Crystal & Space group & System & observed & Functional & Result \\
\hline
Ti$_3$Si$_4$ & No. 63 & - & - & GGA-PBEsol & theoretical density 4.21 g/cc; E$_{compound}$ − E$_{competing}$ phases 102 meV per atom; N(E$_F$) 0.50 per eV per atom \\
AgAsO$_3$ & No. 148 & - & - & r²SCAN & theoretical density 6.41 g/cc; E$_{compound}$ − E$_{competing}$ phases -25 meV per atom; cohesive energy per atom 3.81 eV atom⁻¹ \\
SrIn$_2$O$_4$ & No. 182 & - & - & r²SCAN & theoretical density 5.01 g/cc; E$_{compound}$ − E$_{competing}$ phases 372 meV per atom; cohesive energy per atom 4.43 eV atom⁻¹ \\
SnGeTe2 & Pm & - & - & r²SCAN & theoretical density 5.97 g/cc; E$_{compound}$ − E$_{competing}$ phases 34 meV per atom; cohesive energy per atom 3.04 eV atom⁻¹ \\
Y$_3$Au$_3$Sb$_4$ & No. 220 & - & density 9.35 g/cm³ (directly measured density) & r2SCAN+rVV10 & theoretical density 9.30 g/cc; E$_{compound}$ − E$_{competing}$ phases -51 meV per atom; cohesive energy per atom 4.48 eV atom⁻¹ \\
SrAgAs & No. 194 & - & - & r²SCAN & theoretical density 6.01 g/cc; E$_{compound}$ − E$_{competing}$ phases -62 meV per atom; cohesive energy per atom 3.43 eV atom⁻¹ \\
rutile ZnF$_2$ & No. 136 & - & density 5 g/cm³ (298 K), cohesive energy 244.8 kcal/mol (298 K, atomization enthalpy) & r²SCAN & theoretical density 4.96 g/cc; cohesive energy per atom 3.67 eV atom⁻¹ \\
Hf$_{24}$Zr$_8$N & No. 5 & spin-unpolarized & - & r²SCAN & theoretical density 11.46 g/cc; cohesive energy per atom 6.27 eV atom⁻¹; N(E$_F$) 0.594 per eV per atom \\
PdN$_6$O$_{14}$ & No. 14 & - & - & r2SCAN+rVV10 & theoretical density 2.63 g/cc; E$_{compound}$ − E$_{competing}$ phases 47 meV per atom; cohesive energy per atom 3.72 eV atom⁻¹ \\
W$_3$Ge$_4$ & No. 139 & - & - & r²SCAN & theoretical density 13.22 g/cc; E$_{compound}$ − E$_{competing}$ phases 118 meV per atom; cohesive energy per atom 5.51 eV atom⁻¹; N(E$_F$) 0.19 per eV per atom \\
CaNi$_2$Ge$_2$ & No. 139 & - & - & r2SCAN+rVV10 & theoretical density 6.22 g/cc; cohesive energy per atom 4.60 eV atom⁻¹; N(E$_F$) 0.586 per eV per atom \\
LaCo2Ge2 & I4/mmm & - & - & r²SCAN & theoretical density 7.70 g/cc; E$_{compound}$ − E$_{competing}$ phases -12 meV per atom; cohesive energy per atom 4.77 eV atom⁻¹; N(E$_F$) 0.64 per eV per atom \\
ZrMo$_2$O$_8$ & No. 15 & - & density 4.771 g/cm³ (monoclinic, powder, X-ray density, X-ray diffraction) & r2SCAN+rVV10 & theoretical density 4.82 g/cc; E$_{compound}$ − E$_{competing}$ phases -6 meV per atom; cohesive energy per atom 6.27 eV atom⁻¹ \\
CdC$_5$N$_4$H$_5$Cl$_3$ & No. 14 & - & - & r2SCAN+rVV10 & theoretical density 2.52 g/cc; E$_{compound}$ − E$_{competing}$ phases 163 meV per atom; cohesive energy per atom 4.50 eV atom⁻¹ \\
Dy$_3$GaO$_6$ & No. 36 & - & - & r²SCAN & theoretical density 8.21 g/cc; E$_{compound}$ − E$_{competing}$ phases -2 meV per atom \\
Hf$_4$SiC$_2$ & No. 63 & - & - & r2SCAN+rVV10 & theoretical density 11.87 g/cc; E$_{compound}$ − E$_{competing}$ phases 67 meV per atom; cohesive energy per atom 7.63 eV atom⁻¹; N(E$_F$) 0.33 per eV per atom \\